Computed values

| Crystal | System | Method | Remark | Result |
|---|---|---|---|---|
| low-k organosilicate glass (SiCOH) with a 1:1 CH3:Si ratio (Si<sub>22</sub>C<sub>22</sub>O<sub>33</sub>H<sub>66</sub> supercell) | reaction Si-CH3 + H2O → Si-OH + CH4 of one molecule with one Si-CH3 bond, one representative site, d(Si–C) = 1.84 Å, attacked Si bound to 3 O + 1 C, leaving C to 3 H + 1 Si, ∠Si–C–X = 109°, 111°, 113° | r²SCAN+rVV10 | the glass is a bond-switching model | ZPE(pre-reaction complex) − ZPE(free molecule) − ZPE(empty glass) 0.13 eV; ΔZPE‡ relative to the separated gas molecule and glass host -0.03 eV; ZPE correction to the reaction energy (relative to the free gas and the empty glass, by-product removed to the gas phase) 0.02 eV |
| a-SiCN:H (39 at.% H, Si<sub>36</sub>N<sub>22</sub>C<sub>28</sub>H<sub>54</sub>) | reaction Si-C + H2 → Si-H + H-C of one molecule with one Si-C bond, at a representative 1.89 Å Si–C bond, with the attacked Si coordinated by 1 N and 3 C, and the leaving C by 4 Si at 89°, 104° and 132° to that bond | r²SCAN+rVV10 | the glass is a bond-switching model | ZPE(pre-reaction complex) − ZPE(free molecule) − ZPE(empty glass) 0.11 eV; ΔZPE‡ relative to the separated gas molecule and glass host 0.10 eV; ΔE<sub>ZPE</sub> for the reaction (starting from the free gas and the empty glass) 0.28 eV |